DFT results

Calculations on CoPd2 [Cmcm] (spins up-down-up-down) with r2SCAN meta-GGA yield an electronic DOS in a window of about ±0.4 eV centered on the Fermi energy of 1.000 states/eV per atom, a maximum spin magnetic moment on a single atom of 2.145 μ_B and a total energy relative to the calculation initialised with parallel magnetic moments of 128.8 meV per Co atom.
Calculations on Ca5Au2 [C2/c] (ε_[010] = -3.6%, uniaxial) with DFT (PBEsol) yield an electronic DOS in a window of about ±0.4 eV centered on the Fermi energy of 0.839 states/eV per atom, an E_strain of 3.337 meV/atom and a uniaxial stress (+ tensile, − compressive) of -0.877 GPa.